DFT results

According to r²SCAN+rVV10, stannite-type Cu$_{2}$ZnSiS$_{4}$ has a calculated E$_{gap}$ of 1.7 eV. Experiment gives Cu2ZnSiS4 (wurtz-stannite, Pmn21) a band gap of 2.97 eV (300 K, indirect).

At the DFT-HSE06 level, Mg$_{31}$AuC$_{48}$ (#8) shows a calculated E$_{gap}$ of 0.8 eV.